MgF2 (Pnma): theory against experiment

Bulk modulus. Calculations give 44 GPa with r2SCAN+rVV10 and 38.8 GPa with r2SCAN+U. Measurements give 163 GPa (PbCl2 type).